First-principles data

CrMn₄W in F-43m, Ni at the Cr position, 1 out of 4 by LDA (remark: doubtful: it includes the strain energy of another functional's geometry) => substitutional energy 0.0 eV
MoRh₂Zr₃ in P-3m1, Pd at the Rh position (site 1 of 3), 1 out of 12 by TM (remark: doubtful: it includes the strain energy of another functional's geometry) => substitutional energy 0.5 eV
Co₆Ge₂Si in P-62m, Al at the Ge position, 1 out of 6 by PET-OMat-S (machine-learned potential) => substitutional energy -0.4 eV
stannite Cu₂HgSiTe₄, Sb at the Te position, 1 out of 16 by r2SCAN+SOC (remark: doubtful: it includes the strain energy of another functional's geometry) => substitutional energy 0.7 eV